Simulation summary

The nearest metal to an H on metal at interstitial H (charge -1) in In-Zn-O in the amorphous phase (In:Zn at. ratio 1:5) was studied in LAK ΔSCF on r2SCAN geometries (remark: not checked against measurements; a learned potential made the glass; most sites probably have a lower form), where its 1-sigma scatter of the Zn 2p core-electron binding energy shift (ΔCEBE) across 8 sites where the atom concerned is zinc equals 0.33 eV.
Within ωB97M-V//ωB97X-D3(BJ), the gas-phase dissociation disilazane⁺ → SiH3NH⁺ (rearranged) + SiH3 (remark: not checked against measurements) is found to have a 0 K dissociation energy of 1.18 eV.
A C substitutional on Sb in rhombohedral Sb2Te3 was studied in r2SCAN+rVV10 with HSE06 band edges (remark: this method missed its lab check), where its lowest thermodynamically stable charge state equals -1 e.
Within r2SCAN-D4/SMD//B3LYP-D4 with no outer waters, the aqueous conversion of [NbO(C5H7O2)(OH)2(H2O)] (distorted octahedral, singlet, ligand bound by 2 carbonyl O) to [NbO(C5H7O2)(OH)2] (square pyramidal, singlet, ligand bound by 2 carbonyl O) (balanced by liquid water; ligand, in any protonation state: acetylacetonate) (remark: not checked against measurements) is found to have a ΔG°(25 °C) of 11.0 kJ/mol.
A C atom (bonded to O and 2 C; C-O 1.24 Å, C-C 1.41 to 1.54 Å) of gaseous trifluoroacetylacetone (enol) (Htfac) (isolated molecule) was studied in r2SCAN on r2SCAN+rVV10 geometries, where its atoms-in-molecules (AIM) charge on C in the ground state equals 0.89 e and its q_Bader(C) with the core hole (hole charge included) equals -0.20 e.
Within binary-encounter-Bethe (BEB) theory on Hartree-Fock orbitals with an ωB97M-V threshold, gaseous GeMeBr2 (name: dibromo(methyl)germanium) (remark: not checked against measurements) is found to have an electron-impact total ionization cross section (TICS) at 70 eV of 14.0 Å², an electron-impact total ionization cross section (TICS) at 100 eV of 13.1 Å², an electron-impact total ionization cross section (TICS) at 200 eV of 9.82 Å², an electron-impact total ionization cross section (TICS) at 500 eV of 5.50 Å² and an electron-impact total ionization cross section (TICS) at 1000 eV of 3.27 Å².
Bis(ethylcyclopentadienyl)ruthenium adsorbed on a full inhibitor layer of isopropanol (bound by iPrOH → C3H7O* + ½ H2; 3.8 per nm²) on clean (0001) facet of Ru (1.57 nm² cell) was studied in r2SCAN+rVV10, where its shortest distance from the molecule's Ru to an inhibitor's H equals 3.10 Å, its vertical position of the precursor's Ru atom relative to the topmost non-hydrogen atom of the unperturbed layer, positive above equals 3.5 Å and its Q_Bader(adsorbate) equals 0.01 e.
B-substituted AlN (layered hexagonal, no buckling allowed, 8.33 cation% B in total, packed plane by plane into adjoining basal planes) (stress-free, Al44B4N48 cell) was studied in r2SCAN+rVV10 (remark: not checked against measurements), where its lattice parameter a equals 3.232 Å and its lattice parameter c equals 4.217 Å.
Within ωB97M-V//ωB97X-D3(BJ), gaseous AuF (name: gold monofluoride) is found to have an Au 5d AO contribution to the ionized MO (vertical ionization) of 45 %, a F 2p AO contribution to the ionized MO (vertical ionization) of 29 %, an Au 6s AO contribution to the ionized MO (vertical ionization) of 24 % and a hole-orbital RMS radius (vertical ionisation) of 1.4 Å.
A surface Ti atom (bonded to 7 Si, and to N of the adsorbate; 0.1 Å below the adsorbate-free surface's top heavy atom) beside intact adsorbed N2 on TiSi2(001) (Strukturbericht C54, clean surface) (coverage 0.64 per nm²) was studied in RPBE ΔSCF on r2SCAN+rVV10 geometries (remark: its lab check passed, but had no case like this; the thin slab distorts; the surface is metastable, as it has a lower form; its calibration, in a metal, may not carry over; a bond of the surface opens), where its Ti 2p3/2 XPS peak position on a Fermi-referenced binding-energy scale calibrated with one measured line equals 453.74 eV.
Within RPBE, hexagonal GaN (P63mc, No. 186) (wurtzite structure, in shear on (11-22) along [11-2-3], other stresses relaxed) (remark: the same calculation in r2SCAN missed its lab check) is found to have an ideal shear strength (ISS) taken as the first peak in true stress of 20.1 GPa.
near-interface Si dangling bond (back bonds: 2 Si, 1 O) in a Hf0.5Zr0.5O2/SiO2/Si(001) stack (0.5 Å into the Si from interface 4, the lower (001) face of Si against SiO2, total charge 0, reaction: Si• + H2 → Si-H + H) was studied in r2SCAN + harmonic transition-state theory (remark: one path at one site in one model; the released atom ends up bonded, not free; only H's modes are counted; no tunnelling; the same calculation in HSE06 missed its lab check), where its hydrogen/deuterium rate ratio of the forward reaction at 125 °C equals 4.3, its hydrogen/deuterium rate ratio of the forward reaction at 400 °C equals 2.7, its hydrogen-to-deuterium isotope effect on the backward reaction rate at 125 °C equals 4.1 and its hydrogen-to-deuterium isotope effect on the backward reaction rate at 400 °C equals 2.2.
Within HISS, a Si dangling bond (backed by three Si, a model of the Pb1 centre) near the interface of SiO2 on Si(001) under 1.5% biaxial tension (1.1 Å into the Si from interface 1) (remark: one site in one model; one charge is only metastable; the same calculation in HSE06 failed its lab check) is found to have a defect level (0/-1) above EV of silicon of 1.35 eV.
Within transition-state theory on r2SCAN+rVV10, the reaction Si-O + HF → Si-F + H-O of one molecule with one Si-O bond in Zn2SiO4 glass (at one 1.65 Å bond picked as typical, with the attacked Si bonded to 4 O, and the leaving O to 1 Si and 2 Zn at angles of 117° and 134° to the bond) (remark: not checked against measurements; a learned potential made the glass; other bonds change too; the search is unsure in glasses with a metal; the highest of 3 saddles; includes the molecule's move from another atom, where it may react more easily; no tunnelling or back reaction) is found to have a log10 of the reaction rate constant k in s⁻¹ at 400 °C, starting from the molecular precursor state beside the bond of 4.8 and a log10 of the reaction rate constant k in s⁻¹ at 900 °C, starting from the molecular precursor state beside the bond of 8.3.
Within CCSD(T)//ωB97X-D3(BJ), gaseous TiI2 (name: titanium diiodide) (remark: not checked against measurements) is found to have an adiabatic IE of 7.79 eV.
An O atom (bonded to 2 In and 2 Zn; 2.68 Å from the defect) at interstitial H (charge -1; as H on metal; nearest metals Zn at 1.7 Å, In at 1.9 Å, Zn at 2.9 Å, In at 2.9 Å and In at 3.4 Å) in low-density amorphous InGaZnO4 (5.53 g/cm³) was studied in LAK on r2SCAN geometries (remark: such values missed their lab check; a learned potential made the glass; usually not the lowest form at this charge), where its ¹⁷O quadrupolar coupling constant C_Q equals 1.53 MHz.
Zr on Pb's site in tetragonal PbTiO3 (P4mm) was studied in r²SCAN (remark: the spin is unsure), where its unpaired electron count at charge +2 equals 0.0 and its unpaired electron count at charge +1 equals 1.
Within scalar-relativistic r2SCAN, a single gas-phase pair of neutral Ca and Hg atoms (lowest electronic state found, head-on collision, by centre-of-mass energy) (remark: not checked against measurements) is found to have an apsis of the collision at 1000 eV of 0.638 Å and an apsis of the collision at 3000 eV of 0.4498 Å.
Within scalar-relativistic r2SCAN, a single gas-phase pair of neutral Ba and Pb atoms (lowest electronic state found, relative to the separate atoms) (remark: not checked against measurements) is found to have an interaction potential at an internuclear distance of 0.4 Å of 9525.5 eV, an interaction potential at an internuclear distance of 0.45 Å of 6707.5 eV, an interaction potential at an internuclear distance of 0.5 Å of 4880.1 eV, an interaction potential at an internuclear distance of 0.6 Å of 2709.4 eV, an interaction potential at an internuclear distance of 0.7 Å of 1579.0 eV and an interaction potential at an internuclear distance of 0.8 Å of 971.3 eV.
Within harmonic transition-state theory on r2SCAN+rVV10//rev-vdW-DF2, the reaction Al(iPr-amd)I* → Al(iPr-amd)* + I* on Al/Co-terminated CoAl(110) (iPr-amd: N,N'-diisopropylacetamidinate) (remark: the same calculation in rev-vdW-DF2 missed its lab check on barriers; the slab's lower magnetic state isn't used) is found to have a log₁₀(k_−1/s⁻¹), reverse step, per site with θ = 1 for each reacting adsorbate, T = 300 °C of 7.5.
Within r2SCAN-D4/SMD//B3LYP-D4, the aqueous oxidation of the Si-Si bond of SiH(OSiH3)(SiH3)-SiH3 (a cluster model of silicon's native oxide) by peracetic acid (3 further explicit waters, etchant at 1 mol/L, multistep oxidation) (remark: this method missed its lab check) is found to have a ΔG‡ at 25 °C (maximum rise in G from the reactants or any prior minimum) of 53.8 kJ/mol and a per-bond log10 TST rate (rate in s⁻¹) for 1 M etchant at T = 25 °C of 3.4.
the loss of one CH3CH(CH2)CH3 ligand from Ti(CH3CH(CH2)CH3)I3* to form TiI3* and CH3CH(CH2)CH3* on aluminum-terminated Al3Ti(110) was studied in harmonic transition-state theory on RPBE//rev-vdW-DF2 (remark: the program warned about an electronic state), where its log10(kf/s⁻¹) at 200 °C equals 9.5, its log10(kf/s⁻¹) at 300 °C equals 10.1, its log10(kf/s⁻¹) at 400 °C equals 10.5 and its log₁₀(k_−1/s⁻¹), reverse step, per site with θ = 1 for each reacting adsorbate, T = 300 °C equals 5.2.
gaseous Bi(nPr)3 was studied in PBE0-D3(BJ), where its coordination bond length Bi-C, central atom to ligand equals 2.268 Å, its q(Bi) of the central atom, IAO equals 0.66 e and its Bader charge of the central Bi atom equals 0.89 e.
a ferroelectric Pca2_1 HfO2(001) film sandwiched between Zr-terminated ZrN(111) electrodes under short-circuit conditions (8 cation planes thick, rock-salt ZrN strained to fit the film, abrupt single-domain model, polarization counted from cubic fluorite) was studied in r2SCAN+rVV10 (remark: not checked against measurements), where its average out-of-plane polar off-centering of cations relative to anions in the bulk equals 0.29 Å.